Calculated properties

According to rev-vdW-DF2, Mo(CH3)I3* + H* -> MoI3* + CH4* on Mo (110) (remark: this method puts whole depositions too far uphill; a bond is so stretched that an adsorbate may be little more than its pieces) has a reaction energy (each species adsorbed separately) of 0.30 eV.
According to PBE0-D3(BJ)//ωB97X-D3(BJ), the gas-phase dissociative electron attachment e⁻ + Ta(NtBu)Br2 → Ta(NtBu)Br⁻ + Br (remark: not checked against measurements; includes a large, rough spin-orbit shift) has a thermochemical threshold energy at 0 K of 3.06 eV.
According to scalar-relativistic r2SCAN, a pair of neutral B and Se atoms in vacuum (pair energy minus the sum of the isolated-atom energies, lowest state found) (remark: not checked against measurements) has an interaction energy (1.4 Å apart) of -1.769 eV and an interaction energy (1.5 Å apart) of -3.836 eV.
According to r2SCAN+rVV10, a C atom (in C9H21O3Ti; bonded to H, O and 2 C; one of 3 alike) of the adsorbed product of the step O-H* + Ti(OiPr)4 → O-Ti(OiPr)3* + iPrOH on hydroxylated α-Al2O3(0001), with 15.3 bridging OH per nm² (coverage 0.73 per nm²) (remark: the product may have lower forms) has a bond length C-H of 1.10 Å, a bond length C-O of 1.42 Å, a bond length C-C of 1.52 Å and a height above the adsorbate-free surface's top heavy atom of 3.3 Å.
At the LAK + Landauer transport level, the asymmetric 40.5° grain boundary (5 -14 3)/(-5 -13 6) (Σ23) in fcc Ag (remark: the same calculation in r2SCAN missed its lab check) shows a specific resistance of 0.185 fΩ m², a mean electron reflection probability of 13.9 % and a Landauer conductance per area of 0.7517 ×10¹⁵ S/m².
At the PBEsol on rescaled r2SCAN geometries level, vacancy-trapped chlorine in palladium in Fm-3m (remark: not checked against measurements; run without spin, though r2SCAN would give the crystal moments) shows a log10 of the vacancies per host atom needed to trap half of the Cl (100 °C) of -48.2, a log10 of the vacancies per host atom needed to trap half of the Cl (400 °C) of -27.6 and a log10 of the vacancies per host atom needed to trap half of the Cl (800 °C) of -18.1.
According to HSE06-D3//r2SCAN+rVV10, trisilylamine adsorbed on β-Si3N4(0001) with 6.0 NH2 and 6.0 NH per nm² (coverage 0.67 per nm², intact) (remark: not checked against measurements) has an adsorption energy (negative if bound) of -0.61 eV.
At the PBEsol ΔSCF on r2SCAN+rVV10 geometries level, a Hf atom (in C6H18HfN3; bonded to 3 N, and to 3 O of the surface) of the adsorbed product of the step Hf(NMe2)4 → Hf(NMe2)3* + NMe2* on clean anatase TiO2(101) (adsorbed at a surface density of 0.86 × 10¹⁴ per cm²) (remark: its lab check passed, but had no case like this; its calibration, in a metal, may not carry over; the product may have lower forms; less sure for a transition metal in a compound) shows a core-level Hf 4f7/2 binding energy (from the vacuum level of the adsorbate-free surface, calibrated to one measured line) of 21.39 eV.
At the r2SCAN level, layered hexagonal (held flat) Al0.75Sc0.25N with B on 8.33% of the cation sites (clamped to the wurtzite phase's (0001) plane at -3% biaxial strain, one quasi-random Al32Sc12B4N48 cell) (remark: not checked against measurements) shows an energy relative to the wurtzite film of 347.6 meV per formula unit.
According to ωB97M-V//ωB97X-D3(BJ), the gas-phase reaction SiCl(CH3)3 + SiH3OSiOSiH3 → Si(CH3)3(SiCl(OSiH3)2) (second reactant: a molecular model of a twofold Si, which is a silylene; surface modeled: silica) (remark: not checked against measurements) has a reaction enthalpy at 298 K of -118.3 kJ/mol, a Gibbs energy of reaction at 100 °C and 1 bar of -58.1 kJ/mol, a Gibbs energy of reaction at 200 °C and 1 bar of -40.3 kJ/mol, a Gibbs energy of reaction at 300 °C and 1 bar of -22.5 kJ/mol and a Gibbs energy of reaction at 400 °C and 1 bar of -4.6 kJ/mol.
At the ωB97M-V//ωB97X-D3(BJ) level, gaseous RuO2Br⁻ (anion of: bromodioxoruthenium) shows a ground-state spin multiplicity of 1.
According to PBE0-D3(BJ)//ωB97X-D3(BJ), the gas-phase DEA reaction COF2 + e⁻ → CF2⁻ + O (remark: not checked against measurements) has a thermochemical threshold energy at 0 K of 6.58 eV.
According to rev-vdW-DF2, Al(N(CH3)2) adsorbed on Al/Ni-terminated NiAl(110) precovered with 6.4 O per nm² (lateral cell area: 0.94 nm²) (remark: the search may have missed a lower arrangement of the layer) has a net Bader charge on the adsorbate of 1.53 e, a work function change on adsorption of -0.88 eV and a highest harmonic wavenumber of the adsorbate of 2982 cm-1.
According to PBEsol, ZrCo3B2 in R-3m (crystal structure from r2SCAN) has a mean Fermi velocity of 3.13 ×10⁵ m/s.
According to PBE0-D3(BJ) on r2SCAN+rVV10 geometries, one He atom in amorphous Ta2O5 (remark: not checked against measurements; a learned potential made the glass; in some cells the barrier is only a lower bound for its path) has a barrier to permeation (highest point of the easiest path through the glass, relative to the free gas, median over 5 cells) of 0.77 eV and a barrier to diffusion (highest point of the easiest path through the glass, relative to the lowest site, median over 5 cells) of 0.78 eV.
At the r2SCAN+rVV10 level, one HF molecule in amorphous phase of Si4O5N2 (in the ring of 8 Si, 1 N and 7 O forming one cell's limiting constriction, whose centre lies 2.34 Å from the nearest atom of the undistorted network, shortest contact 1.80 Å for H···O) (remark: a learned potential made the glass; for the intact gas, which may also react with the glass; one of the path's saddles is unconfirmed, so the barrier may be too low; the top is approximate, as no saddle converged) shows a length of the hop over the barrier of 3.4 Å, a largest net move of an atom of the glass in the hop over the barrier of 0.1 Å, a barrier of that single hop from its shallower side (at coarser settings) of 0.34 eV and a barrier of that single hop from its deeper side (at coarser settings) of 0.35 eV.